Simulation summary

Task: estimate the r2SCAN result for the point defect Va(Mg)^0 (next to 4 Mg and 12 Zn) in Zn8RuMg3 [P3m1] (36-atom supercell, elemental reference states).
Answer: E_f 1.38 eV